Computed values

When a neutral S vacancy defect (next to 1 Co and 3 Cr) in CuCoCr<sub>4</sub>S<sub>8</sub> (F-43m) (28 atoms/cell) is calculated with rMS-RPBEl, the N(E) within ~0.4 eV of E<sub>F</sub> is 0.240 states/eV per atom, the spin polarisation of the electronic states near the Fermi level is 48.46 %, the total magnetic moment per cell is 29.36 Bohr magnetons and the largest atomic spin magnetic moment is 3.085 Bohr magnetons. When Ta<sub>5</sub>WRu<sub>6</sub> (Immm) is calculated with HSE, the N(E) within ~0.4 eV of E<sub>F</sub> is 0.397 states/eV per atom.